Computed values

Compound & Space group & Case & Theory & Remark & Result \\
\hline
Ru(CH2CHCHCH2)* + O* → Ru* + CH2CHCHCH2O* on Ru(10-15) & - & - & rev-vdW-DF2 & this method missed its lab check; an earlier saddle may be higher & ΔE‡ from the separately adsorbed reactants 2.38 eV \\
Si3Ge (P-4m2) with As on 12.5% of the Ge sites (1.5×10²¹ cm⁻³) & - & ordered alloy, periodic array of neutral dopants, at the undoped r2SCAN lattice, no spin-orbit coupling & TASK on r²SCAN geometries & not checked against measurements & EF − EC (rigid-band approximation, undoped host at the same electron concentration) 0.611 eV; Fermi-level density of states N(EF) for the same number of electrons in rigid host bands 6.1e+21 per eV per cm³ \\
NiSi thermal ALD recipe (dose 1: Ni(Me-amd)2, dose 2: SiH3CH3, substrate: Ni/Si-terminated NiSi(111)) & - & doses: 10 Pa for 2 s then 100 Pa for 10 s, with 5 s purges, Me-amd: N,N'-dimethylacetamidinate & a mean-field microkinetic model on optB88-vdW//rev-vdW-DF2 (worse than guessing on published processes) & this model missed its lab check; growth from the precursor alone may be false; the precursor already loosens a ligand as it lands; the model has no sink for the precursor's carbon, so any that stays limits growth; no growth of NiSi, with solid C favoured; that may be false, as this functional puts deposition too far uphill; not yet steady; a gap in growth may be false, as a full layer can jam in the model & net Ni GPC at 300 °C 0.074 atoms/nm²; net Si GPC at 300 °C 0.00 atoms/nm² \\
co-substituted Sc_Ga–O_N pair at the 180° (10-10) DW in wurtzite-phase GaN & - & IDB*-type inversion domain wall (zigzag), defect in the +1 charge state at (0.333, 0.667, 0) and (-0.333, 0.333, 0) of the non-polar reference cell, areal defect density 1/99 Å⁻², flat-wall migration & LDA on r²SCAN+rVV10 geometries & not checked against measurements; the path didn't fully converge; uncorrected for its images' field, which can attract the wall & Ea for domain-wall motion past the defect (overall, easy direction) 3.753 eV; overall migration barrier of the domain wall past the defect in the harder direction 3.771 eV \\
Si(111) surface with each outermost Si atom capped by one H atom & - & Ru atom (in H2O4Ru; bonded to 4 O, and to 3 Si of the surface) of reacted RuO4 (split into Ru (on Si), 2 × OH (with H from the slab, on Si) and 2 × O (on Si)), adsorption density 0.87 nm⁻² & r²SCAN on r²SCAN+rVV10 geometries & other products may be lower & Bader atomic charge q(Ru) in the electronic ground state 0.22 e \\
an adlayer of iPr-dad on Al/Ni-terminated NiAl(110) & - & 1.64 nm² cell, iPr-dad: 1,4-diisopropyl-1,4-diazabutadiene & r²SCAN+rVV10//rev-vdW-DF2 & not checked against measurements & average E_ads at 0.6 adsorbates/nm², negative for exothermic adsorption -2.43 eV; average E_ads at 1.2 adsorbates/nm², negative for exothermic adsorption -2.39 eV; average E_ads at 1.8 adsorbates/nm², negative for exothermic adsorption -2.26 eV; average E_ads at 2.4 adsorbates/nm², negative for exothermic adsorption -1.63 eV \\
Si-O scission intermediate (SiO2 model cluster: Si(OH)3-OSiH3, etchant: HF, solvent: water) & - & no further explicit waters, etchant at 1 mol/L, associative path; at this point: adduct & B3LYP-D4/C-PCM & - & distance between the central Si and the leaving O 1.641 angstrom; length of the new Si-F bond 1.682 angstrom; ∠(new ligand–central atom–leaving group) 97 degrees \\
ZnRhLa & Pnma & r2SCAN-relaxed structure, b < a < c & HSE06 + Boltzmann transport with a constant mean free path & the same calculation in r2SCAN missed its lab check; so anisotropic that a polycrystal's value can lie far from the mean & effective carrier density derived from the magnitude of the averaged Hall coefficient at 295 K 1.43 ×10²² cm⁻³; μH/λ at 295 K (mean free path λ in nm) 1.82 cm2/V·s \\